Calculated properties

DFT-PBEsol gives Sn7Te [Fm-3m] a density of electronic states g(E) within roughly 0.2 eV on either side of the Fermi level of 0.639 states/eV per atom.

DFT-r2SCAN gives L12 Co3Ta (+3% uniaxial deformation along [111], cell otherwise fixed) a density of electronic states g(E) within roughly 0.2 eV on either side of the Fermi level of 0.755 states/eV per atom, a mean carrier speed at the Fermi energy of 2.802 10⁵ m/s and a σ (uniaxial, tension positive) of 14.11 GPa.